Computed values

We ran RPBE on a single Mn adatom on bare tetragonal W2N(001), of the β-Mo2N type (remark: the same calculation in r2SCAN+rVV10 missed its lab check on barriers; the adatom is metastable, as it's lower once it enters or rearranges the surface; the surface is metastable, as it has a lower form) and found that its hopping diffusion barrier in the easiest direction is 0.565 eV.
We ran B2GP-PLYP-D3(BJ)//ωB97X-D3(BJ) on the gas-phase dissociation AlMe2(SiCl3) → AlMe2 + SiCl3 (remark: not checked against measurements) and found that its bond dissociation energy at 0 K is 3.17 eV.